GeSn3Zn2O6 (P4mm) by HSE -> calculated smallest direct gap 2.577 eV
Sn2GeSi (Pmm2), +0.75% biaxial strain in the (100) plane by r²SCAN -> volume 28.2 A^3/atom
LiCaMnF₆ (Cc) by PBE+U -> enthalpy of formation -3.38 eV atom⁻¹
ordered Ta₀.₅Nb₀.₅N (P3̄m1) by SevenNet-0 (machine-learned potential) -> bulk elastic modulus 239 GPa